Task: estimate the PBEsol result for Hg-site Al (Al_{Hg}) (site 1 of 3) in triclinic MgCd₃Hg₃S₇ in P1, No. 1 (1 out of 6).
Answer: substitutional energy -1.44 eV

Task: estimate the MS0 result for the (001) surface plane of tetragonal Nb₅Se₄ in I4/m, No. 87 (thickness t = 5.1 Å) (remark: doubtful: it includes the strain energy of another functional's geometry).
Answer: surface energy γ 1.31 J m-2

Task: estimate the r2SCAN+rVV10 result for the (010) surface of ZrTiN in C2/m (9.5 Å film).
Answer: vacuum work function 3.24 eV

Task: estimate the rSCAN result for Na2PtS2 in Immm (remark: doubtful: it includes the strain energy of another functional's geometry).
Answer: formation energy -1.01 eV/atom

Q: What does LDA give for the (110) surface plane of cubic TiRuFeAl in F4̄3m, No. 216 (thickness t = 4.2 Å)?
A: The vacuum work function is 4.40 eV.

Q: What does BEEF-vdW give for ZrTiPt2Si2 in R3m (remark: doubtful: it includes the strain energy of another functional's geometry)?
A: The formation energy is -0.87 eV/atom.

Q: What does r2SCAN give for the (010) surface of Ba3LaO4 in C2/m (7.5 Å film)?
A: The vacuum work function is 2.82 eV.

Task: estimate the PBEsol result for monoclinic Fe₇Co₂PtNi₄ in P2/m, No. 10 (remark: doubtful: it relaxed to a cell whose proportions differ from the given one's by over 8%).
Answer: electronic density of states near the Fermi level (within about 0.4 eV) 1.067 states/eV per atom, spin polarization near the Fermi level -21.71 % and maximum site-projected spin moment 2.643 μB

Task: estimate the BLYP result for the (110) surface plane of tetragonal MgRh₅Zn₄ in P4/mmm, No. 123 (thickness t = 4.2 Å).
Answer: vacuum work function 3.95 eV

Q: What does r2SCAN give for the (110) surface plane of triclinic Ti₅Mo in P1̄, No. 2 (thickness t = 10.5 Å)?
A: The nearest-neighbor distance averaged over all atoms is 2.583 Å, the slab thickness d between the centres of the outermost atoms is 9.431 Å and the smallest interatomic separation is 2.320 Å.

Task: estimate the r2SCAN result for the (010) surface plane of monoclinic RaS₂ in C2/c, No. 15 (thickness t = 7.2 Å).
Answer: ionisation energy 3.56 eV

Q: What does rMS-RPBEl give for a two-dimensional (2D) nanosheet of orthorhombic LaBrI₂ in Cmcm, No. 63 (2 layers thick)?
A: The ionisation energy is 6.23 eV.

Task: estimate the HSE06 result for monoclinic Cd₂Zn₃SSe₄ in C2, No. 5.
Answer: lattice parameter a 12.99 Å, unit-cell parameter b 5.833 Å and lattice constant c 9.153 Å

Q: What does r2SCAN give for the (110) surface plane of tetragonal CdSn₄Te₅ in I4, No. 79 (thickness t = 13.9 Å)?
A: The ionisation energy is 4.29 eV.

Task: estimate the PBEsol result for a neutral La-site vacancy (V_{La}) in tetragonal Ca₂La₄As₃N₂ in I4/mmm, No. 139 (33-atom cell, μi = μi(pure element)).
Answer: defect formation energy 2.44 eV

Task: estimate the r2SCAN result for monoclinic FeCo₄Pd₅PtCu in Pm, No. 6.
Answer: electronic density of states near the Fermi level (within about 0.4 eV) 0.720 states/eV per atom, spin polarization near the Fermi level -62.11 %, maximum site-projected spin moment 3.367 μB and energy of mixing ΔE_mix (reference states: FeCo₄Pt₆Cu and FeCo₄Pd₆Cu, both in space group Pmm2) -7.416 meV per atom

Task: estimate the HSE12s result for a (110)-oriented film of Ru₄CuAl₅ (slab thickness ca. 9 Å, Miller indices {310} in the underlying cubic lattice, Ni substitution at the outermost Ru positions).
Answer: vacuum work function 4.18 eV

Q: What does HSE06 give for the (001) surface plane of monoclinic ScCuSe₂ in C2/m, No. 12 (thickness t = 11.7 Å)?
A: The computed Eg^dir is 1.769 eV.

Q: What does HSE06 give for the (11-20) surface of Ti2Fe3Sb2 in R3m (4.2 Å film)?
A: The ionisation energy is 4.39 eV.

Task: estimate the r2SCAN result for the (101) surface plane of tetragonal BaCu₂P₂ in I4/mmm, No. 139 (thickness t = 11.3 Å).
Answer: surface energy γ 0.79 J m-2

Task: estimate the PET-OMAD-S (machine-learned potential) result for Pb-site Bi (Bi_{Pb}) (site 2 of 2) in rhombohedral LiIrPb₂O₆ in R3, No. 146 (1 out of 8).
Answer: substitutional energy -0.56 eV

Q: What does HSE06 give for the (101) surface of CuSn4 in P4/nbm (4.3 Å film) (remark: doubtful: it includes the strain energy of another functional's geometry)?
A: The surface energy γ is 0.42 J m-2.

Q: What does PBEsol give for InGa4Sb5 in Imm2?
A: The cell volume per atom is 29.7 Å^3/atom.

Task: estimate the HSE06 result for the (001) surface of BiGaO3 in Pcca (14.9 Å film).
Answer: computed Eg^dir 3.008 eV